Calculated properties

LAK ΔSCF on r2SCAN geometries gives the nearest metal to an H on metal at interstitial H (charge -1) in Ga2O3 in the amorphous state (remark: not checked against measurements; a learned potential made the glass; some sites aren't minima in HSE06; some sites include a lasting rearrangement of the glass; most sites probably have a lower form) a site-to-site variation (1σ) in the Ga 2p core-level shift across the 16 sites where the atom in question is Ga of 0.26 eV.

r2SCAN ΔSCF predicts that the nearest metal to an H on metal at an O vacancy holding one H (charge +1) in a-InGaO (In:Ga = 1:1) (remark: not checked against measurements; a learned potential made the glass; some sites include a lasting rearrangement of the glass) has a site-to-site variation (1σ) in the Ga 2p core-level shift across the 8 sites where the atom in question is Ga of 0.18 eV and a site-to-site variation (1σ) in the In 3d core-level shift across the 4 sites where the atom in question is In of 0.19 eV.

LAK ΔSCF on r2SCAN geometries predicts that the metal atom (of those within 4 Å) whose 1s level changes most at interstitial H (charge +1) in a-InGaO (In:Ga = 3:1) (remark: not checked against measurements; a learned potential made the glass; some sites aren't minima in HSE06; some sites include a lasting rearrangement of the glass) has a site-to-site variation (1σ) in the Ga 2p core-level shift across the 4 sites where the atom in question is Ga of 0.19 eV.

HSE06 ΔSCF on r2SCAN geometries predicts that the nearest metal to an H on metal at an O vacancy holding one H (charge +1) in amorphous 2:1:1 indium-gallium-zinc oxide (remark: not checked against measurements; a learned potential made the glass) has a site-to-site variation (1σ) in the Ga 2p core-level shift across the 7 sites where the atom in question is Ga of 0.22 eV.